{"compound": "MnAgAs2O7", "space_group": "C2", "method": "r²SCAN+U", "remark": "has imaginary modes; may be too low, without LO-TO splitting", "highest lattice vibrational frequency [cm⁻¹]": 913}
{"compound": "ordered Cu3Ta0.5Nb0.5Te4", "space_group": "P-4m2", "system": "at 300 K", "method": "r²SCAN+rVV10", "frequency at 50% cumulative lattice thermal conductivity [cm⁻¹]": 32, "frequency at 90% cumulative lattice thermal conductivity [cm⁻¹]": 58}
{"compound": "Na3YC3O9", "space_group": "Ama2", "method": "r2SCAN", "average on-site force constant of Na [N/m]": 56, "average on-site force constant of Y [N/m]": 224, "average on-site force constant of C [N/m]": 909, "average on-site force constant of O [N/m]": 395}
{"compound": "defect chalcopyrite Ga2ZnS4", "system": "electron carriers", "method": "HSE06 + spin-orbit coupling", "peak thermoelectric power factor per relaxation time at 300 K [×10¹⁰ W/(m K² s)]": 2.3, "peak thermoelectric power factor per relaxation time at 600 K [×10¹⁰ W/(m K² s)]": 8.9, "peak thermoelectric power factor per relaxation time at 900 K [×10¹⁰ W/(m K² s)]": 21}
{"compound": "ordered Hg0.25Cd0.75S", "space_group": "P-43m", "system": "positive charge carriers (holes)", "method": "HSE06 + spin-orbit coupling", "300 K Seebeck coefficient when doped to 1e+18 carriers per cubic centimeter [μV K⁻¹]": 581, "300 K Seebeck coefficient when doped to 1e+19 carriers per cubic centimeter [μV K⁻¹]": 384, "300 K Seebeck coefficient when doped to 1e+20 carriers per cubic centimeter [μV K⁻¹]": 198, "300 K Seebeck coefficient when doped to 1e+21 carriers per cubic centimeter [μV K⁻¹]": 61}
{"compound": "barium magnesium germanide Ba3MgGe2", "space_group": "Ibam", "system": "at 600 K", "method": "r2SCAN", "κL ∥ a (within one 100 nm grain) [W/(m·K)]": 0.51, "b-axis lattice thermal conductivity of a single 100 nm grain [W/(m·K)]": 0.48, "phonon thermal conductivity in the c direction inside one 100 nm grain [W/(m·K)]": 0.53}
{"compound": "FeZr6Cl14", "space_group": "Cmce", "system": "at 600 K", "method": "r²SCAN+rVV10", "frequency at 50% cumulative lattice thermal conductivity [cm⁻¹]": 27, "frequency at 90% cumulative lattice thermal conductivity [cm⁻¹]": 58}
{"compound": "copper tungsten selenide Cu2WSe4", "space_group": "I-42m", "system": "positive charge carriers (holes)", "method": "r²SCAN + spin-orbit coupling", "remark": "The undoped crystal's own electrons and holes change the coefficient by 10 μV/K or more up to 10¹⁸ per cm³ at 900 K, and the second set's often at heavier doping and lower temperature too. Those values hang on the gap, and on giving electrons and holes the same relaxation time. r2SCAN usually makes a gap too narrow. HSE06 gives these bands a gap of 1.89 eV", "600 K Seebeck coefficient when doped to 1e+18 carriers per cubic centimeter [μV K⁻¹]": 691, "600 K Seebeck coefficient when doped to 1e+19 carriers per cubic centimeter [μV K⁻¹]": 493, "600 K Seebeck coefficient when doped to 1e+20 carriers per cubic centimeter [μV K⁻¹]": 299, "600 K Seebeck coefficient when doped to 1e+21 carriers per cubic centimeter [μV K⁻¹]": 123}
{"compound": "strontium lanthanum niobium oxide Sr2LaNbO6", "space_group": "P21/c", "system": "positive charge carriers (holes)", "method": "HSE06 + spin-orbit coupling", "remark": "The holes are so heavy that they may hop rather than move in bands, which the calculation assumes", "300 K Seebeck coefficient when doped to 1e+18 carriers per cubic centimeter [μV K⁻¹]": 774, "300 K Seebeck coefficient when doped to 1e+19 carriers per cubic centimeter [μV K⁻¹]": 575, "300 K Seebeck coefficient when doped to 1e+20 carriers per cubic centimeter [μV K⁻¹]": 377, "300 K Seebeck coefficient when doped to 1e+21 carriers per cubic centimeter [μV K⁻¹]": 181}
{"compound": "InGeSe3", "space_group": "P-31m", "method": "r²SCAN and r²SCAN+rVV10", "ε∞": 8.20, "ε_ion": 5.56, "index of refraction": 2.86, "birefringence": 0.617, "R (below Eg)": 0.233, "high-frequency polarizability α∞ [Å³ per formula unit]": 21.6}
{"compound": "Pr3Si2S8I", "space_group": "C2/c", "system": "at 300 K", "method": "r2SCAN", "cutoff frequency for 50% of the phonon heat transport in 100 nm grains [cm⁻¹]": 40, "cutoff frequency for 90% of the phonon heat transport in 100 nm grains [cm⁻¹]": 149}
{"compound": "PrSO4Cl", "space_group": "P21/c", "method": "r2SCAN", "F_vib(50 K) [meV atom⁻¹]": 80, "F_vib(100 K) [meV atom⁻¹]": 78, "F_vib(200 K) [meV atom⁻¹]": 67, "F_vib(298 K) [meV atom⁻¹]": 48, "F_vib(600 K) [meV atom⁻¹]": -42, "F_vib(1000 K) [meV atom⁻¹]": -214}